Computed values

Formula, Symmetry, Functional, Result
Ba2PbSbO6(0001) surface, R-3, r²SCAN, E_vac − EF 3.58 eV
ordered In0.2Al0.8Sb(2 1 0) surface, I-4, r2SCAN+rVV10, ionization potential 5.04 eV